Q: What does BEEF-vdW on rescaled rev-vdW-DF2 geometries give for O at a subsurface interstitial site of the Si/Ti-terminated TiSi(210) surface (axes b < c < a, the most weakly bound atom of an adsorbed layer of 5.1 O atoms/nm² (5 per cell), with the others left on the surface, most stable site up to 2.15 Å deep) (remark: the same calculation in rev-vdW-DF2 missed its lab check on pure metals)?
A: The relative energy (on-surface oxygen taken as zero) is 1.38 eV.

Q: What does BEEF-vdW on rescaled rev-vdW-DF2 geometries give for subsurface interstitial O under the Si-terminated C49-TiSi2(021) surface (axes a < c < b, the most weakly bound atom of an adsorbed layer of 9.8 O atoms/nm² (8 per cell), with the others left on the surface, most stable site 2.37 to 4.73 Å deep) (remark: the same calculation in rev-vdW-DF2 missed its lab check on pure metals; the real surface would probably be partly covered by its own adatoms; the layer reconstructs the surface, and other reconstructions may be lower; a whole plane shifted sideways, so it may depend on the slab's size)?
A: The relative energy (on-surface oxygen taken as zero) is 2.36 eV.